DFT results

The aluminum impurity atom on the (111) facet of Ir [Fm$\bar{3}$m] (unreconstructed (332) vicinal face, close-packed B ledges with triangular microfacets, 12.5 Å terraces, Al(ad) in an hcp hollow on the terrace, one per 8.1 Å of ledge) was studied in PBEsol (remark: converged only to about 0.04 eV), where its change in the work function from the clean surface's equals -0.52 eV.
The molybdenum impurity atom on the (111) facet of Rh [Fm$\bar{3}$m] (vicinal (332) face without reconstruction, 12.3 Å terraces separated by close-packed B ledges (triangular microfacets), one ledge-attached Mo adatom per 8.0 Å of ledge) was studied in PBEsol (remark: converged only to about 0.04 eV), where its change in the work function from the clean surface's equals -0.15 eV.